First-principles data

Compound, Symmetry, Case, Theory, Remark, Substitution energy [eV]
Y₂CI₂, "R-3m, No. 166", "Ge_C, 1 in 7", HSE06+D3(BJ), -, -0.50
Co2AlSi2, P-3m1, "Zn substituting for Co, 1 in 12", DFT (r2SCAN), -, 1.80
Ba₂Al, "I4/mmm, No. 139", "Pb_Al, 1 in 9", hybrid DFT (HSE06), -, -1.12
Ca₃Au₉Sn₂, "C2/m, No. 12", "Sc_Ca (18-fold site), 1 in 6", DFT (r2SCAN), -, 0.26
Ti₄VGa₃, "I4/mmm, No. 139", "Sn_Ga (8-fold site), 1 in 12", r2SCAN-L, doubtful: it includes the strain energy of another functional's geometry, 0.56
2Ha-TaSe₂, -, "Sb_Ta, 1 in 8", DFT-LDA, doubtful: it includes the strain energy of another functional's geometry, 3.47
CaPt₃B, "P-6m2, No. 187", "C_B, 1 in 6", DFT (r2SCAN), -, 3.02
Cu3Au-type Ni₃Sn, -, "Zr_Sn, 1 in 8", SCAN+rVV10, doubtful: it includes the strain energy of another functional's geometry, -1.12
NpP, "Fm-3m, No. 225", "Nb_Np, 1 in 16", DFT-LDA, -, -0.86
YMn₆Ga₂Sn₄, "P6/mmm, No. 191", "Pb_Sn (8-fold site), 1 in 12", SevenNet-l3i5 (machine-learned potential), -, 0.88
MgTi₃C, "Pm-3m, No. 221", "Pb_Mg, 1 in 7", r2SCAN+SOC, doubtful: it includes the strain energy of another functional's geometry, -1.13
Mo₂V₂S₃Se₅, "Pm, No. 6", "Ta_V (site 2 of 2), 1 in 4", r2SCAN+D3(BJ), -, -0.46